tetragonal CsRbNiH4 [I-4m2] by PBEsol -> softest optical mode frequency at q = 0 (negative if unstable) 43.27 cm-1
tetragonal Sc2SbO2 [I4/mmm] by SevenNet-l3i5 (machine-learned potential) -> softest optical mode frequency at q = 0 (negative if unstable) -52.89 cm-1
rhombohedral Y3BiO6 [R-3] by PBEsol -> softest optical mode frequency at q = 0 (negative if unstable) 52.69 cm-1, orientationally averaged electronic relative permittivity εr,∞ 4.738, n_avg (long-wavelength limit, mean over directions) 2.177, ne − no -0.025
Hf3ZrAs4O2 [Amm2] by MACE-MPA-0 (machine-learned potential) -> softest optical mode frequency at q = 0 (negative if unstable) 22.42 cm-1
tetragonal ScAu6Bi [P4/mmm] by SevenNet-l3i5 (machine-learned potential) (remark: doubtful: it relaxed to a cell whose proportions differ from the given one's by over 8%) -> softest optical mode frequency at q = 0 (negative if unstable) 35.40 cm-1
triclinic C6H12N2S4 [P-1], at 2 GPa by r2SCAN+D3(BJ) -> softest optical mode frequency at q = 0 (negative if unstable) 84.08 cm-1
orthorhombic Ti5In3 [Cmmm] by PET-OMAD-S (machine-learned potential) -> softest optical mode frequency at q = 0 (negative if unstable) 93.95 cm-1
monoclinic Ca2SiTe4 [P2_1/m] by MACE-MPA-0+D3(BJ) (machine-learned potential) -> softest optical mode frequency at q = 0 (negative if unstable) -46.82 cm-1
Sn4SSeTe2 [Cmmm] by PET-OMAD-S (machine-learned potential) -> softest optical mode frequency at q = 0 (negative if unstable) -81.82 cm-1
monoclinic Sr2ZrNbO6 [C2/m] by PBEsol -> softest optical mode frequency at q = 0 (negative if unstable) 67.88 cm-1
orthorhombic TiMoNiRu5 [Pmm2] by PET-OMat-S (machine-learned potential) -> softest optical mode frequency at q = 0 (negative if unstable) 107.5 cm-1
Ge5S3Se2 [Immm] by PBEsol -> softest optical mode frequency at q = 0 (negative if unstable) -95.78 cm-1
Ca3Ag3AsP2 [P-6] by PBEsol -> softest optical mode frequency at q = 0 (negative if unstable) 74.52 cm-1
rhombohedral C12H12CrO6 [R3], at 1.5 GPa by r2SCAN+D3(BJ) -> softest optical mode frequency at q = 0 (negative if unstable) 83.55 cm-1
rhombohedral Ba2SnAl [R3m] by PET-OMat-S (machine-learned potential) -> softest optical mode frequency at q = 0 (negative if unstable) 56.38 cm-1
tetragonal V2B [I4/mcm] by PET-OMAD-S (machine-learned potential) -> softest optical mode frequency at q = 0 (negative if unstable) -265.2 cm-1